Simulation summary

## Mo₂TiS₈ (space group P3̄m1, no. 164)
HSE06+D3(BJ) results
calculated band gap: 0.70 eV

## hexagonal WC (space group P-6m2), +3% uniaxial strain along [11-20]
HSE12s results
calculated band gap: 0.00 eV
observed: unstrained WC (P-6m2): band gap 0 eV (a metal, no gap)

## PdLa₄O₇ (space group C2/m, no. 12), -4.5% [100] uniaxial strain
r²SCAN results
calculated band gap: 0.68 eV

## Ba2BiSbO6 (space group R-3), +0.5% biaxial strain in the (0001) plane
AM05 results
calculated band gap: 1.86 eV

## CdPb₄Se₅ (space group Immm, no. 71)
DFT-LDA results
calculated band gap: 0.44 eV

## Sc₄SSeTe₄ (space group Cm, no. 8)
optB88-vdW results
calculated band gap: 0.68 eV

## AlScLu₂O₆ (space group C2/m, no. 12), +3% [010] uniaxial strain
GGA-PBEsol results
calculated band gap: 3.82 eV

## In₂AlPdRh₂Zr₃ (space group Amm2, no. 38), -1% (001) biaxial strain
r²SCAN results
calculated band gap: 0.00 eV

## Hg₂Cd₆Se₅Te₃ (space group P3m1, no. 156)
GGA-PBEsol results
calculated band gap: 0.00 eV

## FeNb₃Zr (space group R3m, no. 160)
WC results
calculated band gap: 0.00 eV

## In2SnP (space group P63/mmc)
GGA-PBEsol results
calculated band gap: 0.00 eV

## Ni₂Se₃ (space group Cmcm, no. 63)
HSE results
calculated band gap: 1.29 eV

## SnMnAgTlI₆ (space group R3, no. 146)
r²SCAN results
calculated band gap: 2.00 eV

## PbIn₂Cl₂Br₂ (space group C2/m, no. 12), -1.2% (001) biaxial strain
HSE results
calculated band gap: 2.28 eV

## FeO4 (space group I-42m)
GW (G₀W₀@HSE06) results
calculated band gap: 4.32 eV

## CdHgSSe (space group R3m)
HSE results
calculated band gap: 0.65 eV